We ran rVV10 on TaNbS (space group No. 11) (superlattice with 2/2 periodicity) and found that its bulk elastic modulus is 83 GPa. We ran DFT-PBEsol on CuNi (space group P-3m1) (4 + 4 superlattice) and found that its net magnetic moment μ is 0.25 μB/atom.